Computed values

We ran transition-state theory on optB88-vdW//r2SCAN+rVV10 (no better than guessing on published processes) on the initial uptake of Mo(CO)6 after the inhibitor (dimethylamino)trimethylsilane (100 Pa; a full layer wherever it stays) on bare Mo(110) versus amorphous SiO2 with 4.1 OH per nm² (precursor at 10 Pa) (remark: r2SCAN+rVV10 missed its lab check on sticking probabilities; first steps on ideal surfaces, not a film's selectivity; one patch of a glass that a learned potential made; the slab has a lower form; this approach missed its lab check on selectivity; uptake on Mo(110) is rough; uptake on SiO2 is rough) and found that its log10 of the uptake rate on Mo(110) over that on SiO2 (150 °C) is 11.2 and its log10 of the uptake rate on Mo(110) over that on SiO2 (250 °C) is 8.8.